Q: What does DFT (r2SCAN) give for cubic Co8B (space group Fm-3m)?
A: The calculated band gap is 0.00 eV.

Task: estimate the DFT (r2SCAN) result for wurtzite cadmium telluride(11-20) surface.
Answer: surface energy per unit area 0.23 J/m2

Q: What does PBE0 give for tetragonal Si9CO20 (space group I-4)?
A: The calculated band gap is 8.53 eV.

Q: What does DFT (r2SCAN) give for cubic CaPd3Ti4O12(321) surface (space group Im-3)?
A: The surface energy per unit area is 1.26 J/m2.

Task: estimate the DFT (r2SCAN) result for Rh2FeSb (space group I4/mmm).
Answer: largest local moment 3.21 μ_B, Js 0.70 T, magnitude of the spin polarisation P at the Fermi energy 36 % and ferromagnetic stabilization energy relative to the lowest competing magnetic order 41 meV per magnetic atom
As measured, Rh2FeSb (phase not stated) has a saturation moment per atom of 0.7 μB (77 K, in 7 kOe).

Task: estimate the DFT (r2SCAN) result for Sr2Th4H13 (space group P3m1).
Answer: net magnetic moment μ 0.00 μ_B/atom

Task: estimate the DFT (r2SCAN) result for monoclinic K3LiMg2Mn2Zn7P8Te (space group Cm).
Answer: cell volume per atom 21.4 Å^3/atom

Task: estimate the r2SCAN+U result for rhombohedral CuFeSc2O5 (space group R3m).
Answer: calculated minimum direct band gap 1.49 eV